First-principles data

compound & symmetry & case & theory & remark & result \\
\hline
diamond cubic Si & Fd-3m, No. 227 & V_{Si}-V_{Si} complex, charge +1, spin 1/2, about C2h symmetry, nucleus: Si with 4 Si at 2.35 to 2.38 Å, 3.81 Å from the atom with the most spin, mean of 4 alike & DFT-HSE06 & the ground state is unsure; not the lowest state that a search found & Voronoi spin population of the atom 0.015 electrons; integrated s spin density inside the atomic PAW sphere 0.002 electrons; net p-electron spin within the atom's projector augmented-wave sphere 0.004 electrons; integrated d spin density inside the atomic PAW sphere 0.001 electrons \\
B19 IrW & - & - & PBEsol + Boltzmann transport & the same calculation in r2SCAN missed its lab check & phonon-limited electrical resistivity along a at 373 K 12.7 uOhm cm; b-axis phonon-limited resistivity at 373 K 12.7 uOhm cm; ρc(373 K), phonon-limited 13.4 uOhm cm; phonon-limited electrical resistivity at 373 K, averaged over directions 12.9 uOhm cm \\
N(CH3)3 overlayer on W(110) & - & slab cell with a surface area of 1.14 nm² & r2SCAN+rVV10//rev-vdW-DF2 & - & average chemisorption or physisorption energy per adsorbate at 0.9 per nm², negative if bound -1.43 eV; average chemisorption or physisorption energy per adsorbate at 1.8 per nm², negative if bound -1.32 eV; average chemisorption or physisorption energy per adsorbate at 2.6 per nm², negative if bound -1.13 eV; average chemisorption or physisorption energy per adsorbate at 3.5 per nm², negative if bound -1.00 eV \\
amorphous In3GaZn2O8 capped with amorphous Al2O3 & - & added F atom (bonded to 1 Zn at 2.07 Å and 1 In at 2.15 Å with an angle of 86°; 4.2 Å into the amorphous In3GaZn2O8 from the interface) at an O vacancy with added 2 F (charge 0; 6.6 Å into the amorphous In3GaZn2O8 from the interface) in a stack & DFT-HSE06 & one small model of the interface; includes a wider rearrangement of the stack & ground-state IAO charge of F -0.63 e \\